tetragonal calcium cobalt phosphide (CaCo2P2) (I4/mmm), (1 0 3) face / DFT-r2SCAN / γ_surf: 1.15 J/m²
rhombohedral barium bismuth iridium oxide (Ba2BiIrO6) (R-3) / DFT-r2SCAN / mean atomic volume: 15.3 Å³ per atom
trigonal InSb2Se3 (P-3m1) / DFT-HSE06 / calculated smallest direct gap: 0.25 eV / calculated band gap with SOC: 0.09 eV
orthorhombic GeSe / AMSET without the carriers' screening of phonons (r2SCAN's bands fitted to HSE06's, with spin-orbit coupling) / polar optical phonon (POP) fraction of intrinsic electron scattering at room temperature: 78 % / ratio of the maximum n-type power factor along the best axis to the worst-axis power factor at the same carrier concentration (AMSET, 300 K): 2.4 / maximum n-type power factor along the best axis at room temperature (AMSET): 51.0 μW/(cm K²) / AMSET n-type conductivity at room temperature for n = 10¹⁹ cm⁻³: 146 S/cm / electron mobility at n = 10¹⁹ cm⁻³ and 300 K (AMSET): 91 cm²/(V s)
monoclinic TlBSe3 (Cc) / DFT-HSE06 / calculated smallest direct gap: 2.13 eV
orthorhombic Y3Au4Zn2 intermetallic (Imm2) / DFT-r2SCAN / mean atomic volume: 20.9 Å³ per atom
tetragonal Ga2SiS (P-4m2) / r2SCAN+rVV10 / density ρ: 3.87 g/cc / energy above the convex hull of competing phases: 83 meV atom⁻¹ / energy of cohesion: 3.79 eV/atom
triclinic thallium copper vanadium oxide (TlCu5V3O13) (P-1) / r2SCAN+U (remark: the magnetic order is undecided) / magnetic moment: 0.00 μB per atom
Ca3ScPd4 (P4/mmm) / DFT-r2SCAN / K_0: 70 GPa
tetragonal Ga4SnSb2Te (I-42m) / DFT-r2SCAN / density ρ: 5.43 g/cc / energy above the convex hull of competing phases: 17 meV atom⁻¹
Ag2BiO3 (Pnn2) / a photodiode's simulation (drift-diffusion, with HSE06's gap and AMSET on r2SCAN's bands) / photodetector bandwidth: 0.63 GHz / bandwidth-efficiency product (BEP): 0.63 GHz / saturation current density J_sat: 53.5 A/cm² / QE (λ = 193 nm): 100 %
TiGaAl2 (I4/mmm), (112) surface / DFT-r2SCAN / γ_surf: 1.56 J/m²